Relaxed structures from a DFT study of interstitial O near the interface of amorphous HfO2 on amorphous InGa3Zn2O8

They can include metastable forms and reference structures, such as a clean host or a free molecule. Learned potentials proposed many of the starting structures, and made any amorphous part.

A periodic cell (Ga30Hf40In10O161Zn20, charge +2), relaxed in r2SCAN:
261
Lattice="11 0 0 0 11 0 0 0 25.96" pbc="T T T"
O 6.33 8.368 0.016
Ga 0.881 4.836 0.219
O 0.617 1.316 0.369
Ga 1.825 9.338 0.557
O 4.535 5.731 0.733
O 4.299 10.985 0.661
O 0.541 8.042 0.841
O 3.469 8.451 0.904
Zn 4.762 1.892 0.984
O 10.283 5.828 0.972
In 9.722 2.435 1.09
O 7.678 9.951 1.346
Zn 7.264 0.842 1.732
O 1.852 5.503 1.697
O 7.192 5.862 1.713
Zn 7.093 7.954 1.788
In 9.803 9.807 1.832
O 1.055 10.362 1.933
Ga 1.401 1.296 2.116
O 6.227 2.61 2.15
Zn 5.723 4.568 2.086
Ga 4.513 9.771 2.091
O 3.159 2.025 2.173
Ga 0.533 6.767 2.291
O 9.013 7.785 2.334
O 0.586 3.038 2.377
O 9.326 0.848 2.463
Ga 8.907 5.599 2.539
In 3.489 6.764 2.461
O 8.884 3.713 2.558
Zn 2.645 3.836 2.706
O 5.249 8.079 2.852
O 5.785 0.064 2.987
O 1.732 7.861 3.163
O 4.257 4.893 3.379
O 3.365 10.167 3.481
O 10.597 5.799 3.574
Zn 4.059 1.015 3.699
Zn 7.562 2.849 3.652
Ga 1.52 9.673 3.723
Ga 0.176 4.067 3.893
O 1.174 0.763 4.049
O 10.304 9.635 3.979
O 8.176 6.041 4.295
In 10.085 0.794 4.495
In 9.054 7.948 4.496
Ga 6.749 10.655 4.485
O 1.911 4.262 4.567
Ga 5.455 7.883 4.709
O 7.103 8.89 4.701
O 8.019 0.992 4.927
O 3.483 6.903 4.863
O 10.233 2.964 5.025
O 6.62 3.539 5.135
Ga 3.479 5.055 5.163
O 3.688 1.974 5.263
Ga 7.214 5.187 5.564
O 1.624 9.351 5.583
O 5.887 6.429 5.711
O 5.875 0.263 5.984
In 1.893 1.26 6.001
Ga 2.755 8.042 6.09
Zn 5.057 2.899 6.178
O 4.571 8.706 6.331
O 10.805 0.342 6.54
O 9.73 7.91 6.458
Zn 0.009 9.329 6.656
Ga 7.471 1.145 6.762
Ga 10.418 3.398 6.797
O 4.076 4.529 6.84
Ga 4.723 10.399 7.095
O 1.043 2.668 7.301
O 7.911 5.198 7.297
O 10.5 5.15 7.272
O 3.019 0.044 7.386
Zn 5.632 7.231 7.401
O 6.295 2.327 7.598
O 9.067 2.317 7.578
Ga 9.099 6.624 7.614
O 2.01 7.454 7.665
O 8.303 10.774 7.777
Ga 9.938 0.614 8.213
Zn 0.912 5.896 8.206
O 7.382 7.661 8.211
O 0.354 9.862 8.642
O 5.751 10.434 8.618
In 7.677 3.618 8.709
Ga 4.191 4.673 8.767
Ga 7.429 9.434 8.82
O 4.528 6.672 8.88
Ga 2.17 10.36 8.88
Zn 1.749 2.645 9.003
O 3.775 2.849 9.12
Zn 5.474 1.532 9.174
O 10.172 6.912 9.204
Ga 2.827 7.409 9.39
O 2.345 5.473 9.521
O 3.442 9.194 9.534
O 5.98 4.629 9.574
O 1.952 0.785 9.976
Ga 10.687 8.71 9.988
O 9.924 1.031 10.052
O 7.153 2.038 10.108
O 8.911 9.37 10.101
In 6.329 6.639 10.151
O 8.801 4.161 10.495
O 1.328 7.866 10.543
O 6.392 8.824 10.452
Ga 4.85 9.893 10.615
Ga 9.539 5.866 10.669
O 4.834 0.719 10.763
O 1.162 3.153 10.753
Ga 8.305 0.895 10.984
Zn 0.514 0.465 11.172
In 3.326 2.076 11.168
O 8.147 6.885 11.176
Ga 1.84 4.876 11.334
O 3.528 4.12 11.601
O 10.977 5.304 11.631
Ga 7.915 8.82 11.643
Zn 7.231 3.445 11.657
O 0.05 9.624 11.812
O 5.173 6.667 11.892
In 10.324 3.089 12.018
O 7.628 10.67 12.181
Ga 1.142 8.077 12.432
O 4.49 9.407 12.361
O 8.403 2.043 12.49
Ga 4.765 5.043 12.526
O 2.079 6.359 12.758
O 2.938 1.054 12.913
O 0.103 1.281 12.906
O 5.999 3.798 13.015
Zn 5.644 8.074 13.174
O 1.26 3.743 13.344
O 10.594 7.405 13.285
O 7.552 8.234 13.344
Zn 10.331 10.432 13.434
Zn 3.395 10.267 13.591
O 9.629 4.214 13.708
Hf 0.201 5.505 13.805
O 2.089 8.669 13.997
Hf 7.387 0.821 14.058
Hf 1.746 2.033 14.148
O 4.224 5.301 14.308
Zn 9.023 7.536 14.37
Hf 3.098 6.941 14.652
O 8.837 10.684 14.697
O 5.686 1.83 14.871
O 4.819 7.989 14.927
Hf 5.251 3.769 15.146
O 0.267 10.518 15.122
O 6.134 10.463 15.244
O 8.52 2.12 15.29
O 1.579 5.717 15.297
O 3.01 10.84 15.41
O 3.15 2.848 15.478
O 7.005 4.723 15.516
O 9.962 5.968 15.515
Hf 8.884 4.126 15.656
O 0.647 1.923 15.844
O 7.356 7.032 15.993
O 8.202 8.248 16.01
Hf 9.934 0.823 16.084
Hf 1.518 9.442 16.17
Hf 4.704 0.604 16.27
Hf 6.114 8.743 16.401
O 2.616 7.672 16.573
O 10.92 8.089 16.834
O 10.921 4.061 16.93
Hf 0.556 6.153 16.996
Hf 1.863 2.99 17.181
O 5.256 3.983 17.154
O 4.682 9.784 17.458
O 8.401 4.336 17.634
O 9.956 10.422 17.573
O 6.021 1.165 17.712
O 5.337 7.214 17.666
Hf 6.759 5.599 17.751
O 3.489 1.79 17.871
O 9.54 1.875 17.861
Hf 9.131 8.541 17.946
O 2.081 10.101 17.918
O 2.107 4.859 17.98
O 7.304 9.564 18.047
Hf 3.591 8.133 18.399
O 8.195 6.85 18.648
O 1.034 1.802 18.657
Hf 5.272 2.814 18.842
Hf 10.023 3.682 18.811
O 10.724 5.778 18.868
O 1.655 7.575 19.083
Hf 10.17 0.53 19.256
Hf 6.554 0.024 19.362
Hf 2.685 0.496 19.355
O 6.044 4.788 19.447
O 3.801 6.442 19.661
O 10.116 8.415 19.662
O 6.969 2.115 19.849
Hf 1.756 5.644 19.897
O 4.669 0.938 20.018
O 3.413 9.455 20.053
O 8.797 4.528 20.175
O 0.806 10.768 20.215
O 8.475 10.816 20.158
O 0.695 3.947 20.31
O 4.169 3.43 20.438
O 9.832 2.145 20.492
Hf 9.447 6.451 20.451
Hf 0.935 8.775 20.608
O 6.226 9.799 21.021
O 2.364 1.625 21.15
Hf 4.76 5.311 21.163
Hf 7.688 3.261 21.332
O 0.392 6.757 21.306
O 8.086 7.671 21.34
Hf 0.563 2.359 21.535
O 2.684 5.602 21.721
Hf 4.424 9.049 21.862
Hf 8.187 9.615 21.858
Hf 4.213 2.008 22.02
O 6.643 4.88 21.998
O 5.33 7.178 21.998
O 10.33 9.46 22.007
O 2.323 8.421 22.137
O 9.125 5.623 22.424
O 6.234 2.15 22.521
O 4.215 10.96 22.523
O 4.236 3.982 22.901
Hf 7.254 6.645 22.939
O 8.71 2.802 23.014
O 0.485 3.51 23.145
Hf 1.642 6.749 23.09
O 0.44 0.953 23.235
O 7.281 8.676 23.53
O 8.714 10.762 23.531
Hf 10.724 10.168 23.811
Hf 9.641 4.401 23.937
O 3.18 1.715 24.036
O 0.368 8.196 24.004
O 4.318 8.917 24.015
Hf 7.101 2.18 24.418
O 3.13 6.356 24.404
O 0.335 5.786 24.538
O 5.822 5.956 24.47
Hf 3.928 10.854 24.557
O 6.073 0.29 24.671
Hf 1.273 2.19 24.666
O 8.544 6.454 24.701
Hf 4.147 4.476 24.8
O 1.916 10.276 24.95
O 8.047 3.87 25.157
Hf 7.516 9.963 25.156
O 5.425 2.993 25.406
Hf 10.209 7.344 25.415
Hf 4.657 7.449 25.355
O 10.689 3.492 25.546
O 2.345 3.822 25.493
O 9.617 9.4 25.549
Zn 7.207 5.457 25.818
O 8.183 1.216 25.915

A periodic cell (Ga30Hf40In10O161Zn20, charge -1, net moment 1 μB), relaxed in r2SCAN:
261
Lattice="11 0 0 0 11 0 0 0 25.96" pbc="T T T"
O 6.325 8.317 0.011
Ga 0.9 4.806 0.194
O 0.655 1.299 0.382
Ga 1.833 9.319 0.555
O 4.545 5.704 0.745
O 4.299 10.962 0.676
O 0.543 8.029 0.83
O 3.475 8.422 0.911
Zn 4.787 1.864 0.991
O 10.293 5.798 0.957
In 9.759 2.414 1.1
O 7.7 9.93 1.323
Zn 7.297 0.825 1.707
O 1.854 5.481 1.681
O 7.2 5.831 1.713
Zn 7.094 7.938 1.801
In 9.798 9.785 1.82
O 1.067 10.336 1.941
Ga 1.425 1.268 2.128
O 6.234 2.598 2.15
Zn 5.724 4.547 2.081
Ga 4.516 9.749 2.102
O 3.179 2.004 2.187
Ga 0.527 6.746 2.271
O 9.044 7.755 2.338
O 0.612 3.012 2.383
O 9.358 0.83 2.471
Ga 8.911 5.584 2.535
In 3.487 6.744 2.459
O 8.915 3.696 2.567
Zn 2.655 3.817 2.713
O 5.247 8.059 2.867
O 5.782 0.039 2.985
O 1.729 7.83 3.157
O 4.255 4.893 3.39
O 3.362 10.139 3.494
Zn 7.565 2.836 3.638
O 10.604 5.779 3.565
Zn 4.069 0.988 3.72
Ga 1.517 9.639 3.733
Ga 0.176 4.049 3.883
O 10.314 9.622 3.975
O 1.184 0.74 4.062
O 8.185 6.035 4.291
In 10.091 0.779 4.502
In 9.068 7.937 4.493
Ga 6.757 10.642 4.473
O 1.908 4.267 4.563
Ga 5.447 7.88 4.725
O 7.109 8.878 4.696
O 8.016 0.987 4.919
O 3.479 6.904 4.891
O 10.249 2.953 5.028
O 6.604 3.552 5.101
Ga 3.467 5.056 5.171
O 3.681 1.976 5.263
Ga 7.217 5.183 5.553
O 1.616 9.308 5.592
O 5.899 6.432 5.723
O 5.86 0.251 5.961
In 1.9 1.245 6.017
Ga 2.766 8.031 6.144
Zn 5.05 2.915 6.176
O 4.583 8.7 6.349
O 10.807 0.323 6.541
O 9.731 7.905 6.458
Zn 0.023 9.309 6.701
Ga 7.434 1.137 6.756
Ga 10.437 3.412 6.797
O 4.069 4.542 6.849
Ga 4.747 10.393 7.119
O 1.049 2.658 7.298
O 7.928 5.204 7.279
O 10.53 5.16 7.283
O 3.028 0.009 7.382
Zn 5.655 7.225 7.422
O 9.061 2.331 7.536
O 6.288 2.34 7.577
Ga 9.095 6.638 7.633
O 2.029 7.463 7.726
O 8.288 10.756 7.732
Ga 9.894 0.636 8.173
O 7.382 7.67 8.236
Zn 0.906 5.911 8.29
O 0.398 9.825 8.65
O 5.768 10.451 8.625
In 7.677 3.62 8.68
Ga 4.184 4.696 8.792
O 4.527 6.683 8.887
Ga 7.424 9.45 8.859
Ga 2.197 10.353 8.903
Zn 1.752 2.692 9.013
Zn 5.42 1.582 9.199
O 3.751 2.909 9.17
O 10.186 6.916 9.205
Ga 2.834 7.423 9.479
O 5.996 4.656 9.592
O 2.353 5.502 9.596
O 3.463 9.21 9.611
O 1.94 0.814 9.934
O 9.88 1.01 9.98
Ga 10.707 8.721 10.02
O 7.162 2.058 10.075
O 8.921 9.321 10.089
In 6.278 6.681 10.218
O 8.835 4.189 10.442
O 6.397 8.884 10.507
O 1.33 7.88 10.615
O 1.097 3.193 10.73
Ga 9.518 5.902 10.677
Ga 4.843 9.954 10.725
O 4.779 0.78 10.805
Ga 8.328 0.99 11.029
Zn 0.478 0.48 11.088
O 8.112 6.889 11.186
In 3.233 2.058 11.262
Ga 1.779 4.846 11.401
Zn 7.129 3.498 11.526
O 3.471 4.095 11.729
O 10.958 5.419 11.67
Ga 7.949 8.816 11.686
O 0.019 9.625 11.824
O 4.984 6.804 11.86
In 10.186 3.237 12.079
O 7.834 10.678 12.214
O 8.225 2.155 12.528
Ga 1.093 8.119 12.528
O 4.554 9.552 12.478
Ga 4.628 5.191 12.553
O 10.819 1.314 12.657
O 2.065 6.398 12.846
O 2.591 0.987 12.915
O 6.151 4.233 12.908
Zn 5.651 8.148 13.217
O 1.105 3.737 13.3
Zn 10.149 10.498 13.349
O 7.561 8.265 13.393
O 10.546 7.472 13.455
O 9.47 4.483 13.698
Zn 3.359 10.334 13.678
Hf 0.212 5.58 13.874
Hf 7.297 0.824 14.097
O 2.074 8.737 14.061
Hf 1.305 1.917 14.154
O 5.53 1.987 14.441
O 4.286 5.347 14.41
Zn 8.875 7.45 14.549
Hf 3.135 7.053 14.744
O 8.828 10.677 14.772
Hf 5.682 3.986 14.946
O 0.441 10.929 14.873
O 4.893 8.044 14.994
O 10.585 2.485 15.148
O 6.047 10.671 15.339
O 8.109 2.111 15.429
O 1.665 5.731 15.352
O 2.741 2.508 15.49
O 3.233 10.709 15.607
Hf 9.187 3.967 15.712
O 7.207 4.99 15.663
O 10.113 5.885 15.682
Hf 9.836 0.881 16.101
Hf 4.613 1.143 16.101
O 7.92 7.764 16.23
Hf 1.483 9.755 16.269
Hf 6.162 8.885 16.467
O 2.642 7.776 16.617
O 5.07 3.348 16.737
O 0.001 8.131 16.695
O 0.951 1.017 16.8
O 0.08 3.971 17.05
Hf 0.724 6.234 17.059
Hf 1.883 2.935 17.268
O 5.465 7.177 17.503
O 10.161 10.353 17.524
O 5.929 1.099 17.647
O 8.565 4.333 17.632
Hf 7.014 5.759 17.683
Hf 9.199 8.499 17.744
O 9.47 1.819 17.91
O 7.548 9.72 17.869
O 3.441 1.761 17.988
O 5.006 9.641 18.05
O 2.243 4.825 18.066
O 2.229 9.971 18.068
Hf 3.667 8.099 18.432
O 8.28 6.882 18.728
Hf 5.302 2.785 18.75
O 0.958 1.885 18.89
Hf 10.085 3.629 18.862
O 10.777 5.741 18.871
O 1.663 7.498 19.035
O 6.021 4.723 19.057
Hf 6.443 10.886 19.239
Hf 10.101 0.425 19.259
Hf 2.722 0.433 19.441
O 10.166 8.417 19.561
O 3.868 6.475 19.693
O 6.949 2.064 19.784
Hf 1.798 5.615 19.921
O 4.672 0.892 20.056
O 8.405 10.763 20.143
O 8.829 4.511 20.192
O 3.295 9.408 20.186
O 0.777 10.773 20.254
O 4.264 3.411 20.417
O 0.686 3.95 20.401
Hf 9.502 6.446 20.442
O 9.783 2.088 20.521
Hf 0.98 8.749 20.55
O 6.185 9.695 20.969
Hf 4.757 5.295 21.122
O 2.41 1.596 21.204
Hf 7.733 3.152 21.268
O 0.422 6.766 21.298
O 8.104 7.632 21.334
Hf 0.57 2.27 21.498
O 2.698 5.55 21.747
O 6.676 4.853 21.828
Hf 8.141 9.576 21.823
Hf 4.417 9 21.899
Hf 4.281 1.979 22
O 5.33 7.122 22.035
O 10.297 9.415 21.967
O 2.311 8.393 22.192
O 9.153 5.613 22.446
O 6.294 2.096 22.507
O 4.272 10.928 22.549
O 4.292 3.934 22.89
Hf 7.255 6.597 22.913
O 8.741 2.747 22.996
O 0.498 3.425 23.132
Hf 1.661 6.715 23.08
O 0.448 0.892 23.228
O 7.224 8.638 23.496
O 8.689 10.711 23.509
Hf 10.691 10.114 23.76
Hf 9.683 4.337 23.888
O 0.358 8.162 23.991
O 4.306 8.884 24.044
O 3.208 1.686 24.051
Hf 7.147 2.159 24.416
O 3.136 6.308 24.412
O 0.34 5.748 24.522
O 5.826 5.897 24.458
Hf 3.949 10.83 24.571
O 6.102 0.265 24.71
Hf 1.295 2.136 24.654
O 8.515 6.515 24.704
Hf 4.17 4.424 24.77
O 1.941 10.26 24.958
O 8.049 3.898 25.076
Hf 7.511 9.892 25.146
O 5.452 2.961 25.408
Hf 10.211 7.311 25.4
Hf 4.663 7.398 25.359
O 10.704 3.46 25.538
O 2.356 3.784 25.475
O 9.616 9.37 25.525
Zn 7.232 5.463 25.812
O 8.245 1.257 25.906

A periodic cell (Ga30Hf40In10O161Zn20, charge -1, net moment 1 μB), relaxed in r2SCAN:
261
Lattice="11 0 0 0 11 0 0 0 25.96" pbc="T T T"
O 6.236 8.418 0.021
Ga 0.856 4.846 0.166
O 0.633 1.337 0.385
Ga 1.79 9.363 0.55
O 4.266 10.992 0.674
O 4.499 5.742 0.756
O 10.261 5.834 0.939
O 0.457 8.109 0.86
O 3.416 8.455 0.923
Zn 4.772 1.888 0.982
In 9.754 2.438 1.096
O 7.7 9.965 1.303
Zn 7.289 0.851 1.687
O 1.813 5.516 1.66
O 7.168 5.848 1.692
Zn 7.066 7.969 1.765
In 9.788 9.799 1.807
O 1.061 10.379 1.95
Ga 1.413 1.293 2.13
O 6.22 2.616 2.137
Zn 5.695 4.569 2.06
Ga 4.491 9.766 2.092
O 3.162 2.031 2.182
Ga 0.498 6.777 2.261
O 8.997 7.771 2.335
O 0.594 3.034 2.386
O 9.348 0.852 2.465
Ga 8.88 5.616 2.518
In 3.457 6.758 2.47
O 8.904 3.726 2.553
Zn 2.616 3.845 2.692
O 5.222 8.072 2.859
O 5.77 0.052 2.968
O 1.705 7.848 3.157
O 4.23 4.886 3.378
O 3.352 10.158 3.498
Zn 7.552 2.864 3.612
O 10.578 5.807 3.554
Zn 4.061 1.009 3.704
Ga 1.508 9.656 3.732
Ga 0.145 4.074 3.88
O 10.305 9.629 3.968
O 1.174 0.757 4.07
O 8.161 6.041 4.282
Ga 6.746 10.641 4.449
In 10.084 0.786 4.494
In 9.054 7.941 4.484
O 1.879 4.279 4.559
Ga 5.444 7.872 4.711
O 7.096 8.878 4.692
O 8.017 0.965 4.922
O 3.463 6.887 4.872
O 10.223 2.965 5.022
O 6.6 3.545 5.091
Ga 3.455 5.037 5.162
O 3.677 1.984 5.257
Ga 7.208 5.178 5.545
O 1.613 9.307 5.591
O 5.886 6.423 5.715
O 5.853 0.239 5.947
In 1.905 1.241 6.015
Ga 2.751 8.011 6.124
Zn 5.057 2.901 6.169
O 4.569 8.677 6.334
O 9.732 7.891 6.446
O 10.81 0.32 6.545
Ga 7.439 1.099 6.748
Zn 0.009 9.307 6.683
Ga 10.433 3.4 6.792
O 4.067 4.524 6.839
Ga 4.742 10.368 7.095
O 1.05 2.658 7.293
O 10.531 5.146 7.284
O 7.934 5.178 7.264
O 3.032 0.001 7.376
Zn 5.653 7.217 7.415
O 6.305 2.313 7.56
O 9.077 2.313 7.552
Ga 9.108 6.612 7.617
O 2.032 7.416 7.705
O 8.304 10.742 7.75
Ga 9.908 0.627 8.184
O 7.402 7.639 8.214
Zn 0.92 5.868 8.291
O 0.396 9.799 8.644
O 5.782 10.397 8.588
In 7.68 3.598 8.671
Ga 4.187 4.66 8.782
Ga 7.438 9.41 8.844
O 4.54 6.653 8.882
Ga 2.197 10.326 8.885
Zn 1.764 2.673 9.001
O 3.766 2.857 9.131
Zn 5.453 1.52 9.16
O 10.191 6.893 9.204
Ga 2.844 7.378 9.448
O 5.997 4.617 9.573
O 2.371 5.446 9.591
O 3.455 9.17 9.576
O 1.943 0.783 9.925
O 9.888 0.994 10.007
Ga 10.715 8.689 10.008
O 7.16 2.043 10.071
O 8.929 9.318 10.111
In 6.304 6.63 10.201
O 8.841 4.16 10.436
O 6.404 8.82 10.47
O 1.333 7.801 10.585
O 1.128 3.146 10.735
Ga 9.54 5.869 10.675
Ga 4.852 9.88 10.692
O 4.819 0.7 10.756
Ga 8.295 0.928 10.999
Zn 0.486 0.478 11.098
In 3.299 2 11.192
O 8.132 6.857 11.177
Ga 1.829 4.787 11.438
Zn 7.188 3.462 11.545
O 3.542 4.027 11.68
O 10.952 5.317 11.687
Ga 7.933 8.802 11.682
O 0.101 9.598 11.783
O 5.053 6.693 11.871
In 10.249 3.161 12.033
O 7.663 10.672 12.177
O 4.518 9.395 12.411
O 8.322 2.099 12.486
Ga 1.131 8.024 12.48
Ga 4.698 5.08 12.556
O 10.963 1.317 12.751
O 2.092 6.304 12.821
O 2.796 0.928 12.889
O 6.208 4.128 12.971
Zn 5.673 8.065 13.202
O 1.254 3.714 13.311
O 10.572 7.406 13.388
O 7.58 8.231 13.378
Zn 10.394 10.41 13.375
Zn 3.384 10.206 13.635
O 9.678 4.206 13.829
Hf 0.223 5.515 13.884
O 2.087 8.617 14.027
Hf 7.423 0.791 14.083
Hf 1.554 1.909 14.102
O 4.291 5.264 14.399
Zn 8.912 7.449 14.546
O 8.966 10.659 14.63
O 5.728 2.005 14.712
Hf 3.129 6.947 14.73
O 0.615 10.871 14.858
Hf 5.73 3.999 15.043
O 4.873 7.95 14.969
O 8.472 2.107 15.311
O 6.158 10.591 15.287
O 1.638 5.66 15.373
O 3.037 2.44 15.471
O 3.269 10.596 15.534
O 7.335 4.998 15.606
O 10.06 5.962 15.632
O 0.384 2.272 15.731
Hf 9.17 4.021 15.853
Hf 9.998 0.791 16.034
Hf 4.622 0.951 16.126
O 7.907 7.828 16.166
Hf 1.508 9.59 16.253
Hf 6.122 8.814 16.418
O 2.6 7.689 16.61
O 10.926 8.181 16.753
O 5.397 3.932 17.037
Hf 1.843 3.045 17.127
O 10.988 4.171 17.073
Hf 0.69 6.272 17.084
O 9.169 10.409 17.439
O 0.26 10.835 17.38
O 5.428 7.145 17.535
O 5.992 1.187 17.621
O 8.453 4.274 17.747
O 3.526 1.853 17.85
O 9.614 1.913 17.804
Hf 6.821 5.59 17.788
Hf 9.056 8.371 17.798
O 4.93 9.732 17.854
O 2.194 4.867 18.023
O 2.428 9.971 17.972
O 7.299 9.4 18.116
Hf 3.656 8.139 18.434
O 1.152 1.957 18.66
Hf 5.279 2.815 18.8
O 8.186 6.764 18.76
Hf 10.105 3.648 18.908
O 10.751 5.799 18.916
O 1.641 7.547 19.024
Hf 10.107 0.412 19.083
Hf 6.423 10.924 19.235
Hf 2.695 0.519 19.304
O 6.086 4.729 19.432
O 10.124 8.454 19.55
O 3.826 6.461 19.685
O 6.919 2.09 19.806
Hf 1.782 5.649 19.928
O 4.634 0.928 19.988
O 0.794 10.797 20.132
O 8.383 10.806 20.086
O 3.323 9.407 20.158
O 8.905 4.499 20.323
O 9.908 2.022 20.381
O 4.186 3.431 20.437
O 0.719 3.945 20.389
Hf 9.462 6.481 20.484
Hf 0.95 8.802 20.544
O 6.153 9.771 20.959
O 2.388 1.564 21.167
Hf 4.73 5.333 21.163
Hf 7.578 3.28 21.267
O 0.395 6.798 21.3
O 8.077 7.701 21.345
Hf 0.572 2.248 21.474
O 2.662 5.603 21.761
Hf 8.124 9.659 21.775
Hf 4.395 9.055 21.886
O 10.3 9.474 21.939
Hf 4.213 2.013 22.01
O 6.63 4.928 21.984
O 5.288 7.181 22.024
O 2.267 8.459 22.18
O 6.223 2.15 22.518
O 9.12 5.745 22.545
O 4.264 10.974 22.553
O 8.706 2.778 22.888
O 4.233 3.97 22.906
Hf 7.214 6.711 22.963
O 0.493 3.432 23.106
Hf 1.628 6.776 23.077
O 0.435 0.923 23.22
O 7.117 8.759 23.451
O 8.674 10.755 23.484
Hf 10.671 10.151 23.749
Hf 9.701 4.308 23.8
O 3.181 1.718 24.041
O 0.333 8.207 23.996
O 4.238 8.919 24.044
Hf 7.107 2.221 24.401
O 3.08 6.349 24.43
O 0.284 5.784 24.5
O 5.769 5.967 24.479
Hf 3.929 10.861 24.571
O 6.082 0.328 24.725
Hf 1.275 2.159 24.653
Hf 4.131 4.48 24.781
O 8.378 6.778 24.79
O 8.034 3.986 24.974
O 1.907 10.313 24.959
Hf 7.489 9.935 25.121
O 5.433 3.021 25.413
Hf 10.167 7.353 25.392
Hf 4.604 7.451 25.373
O 10.667 3.488 25.509
O 2.32 3.817 25.471
O 9.599 9.44 25.506
Zn 7.221 5.508 25.787
O 8.224 1.343 25.891
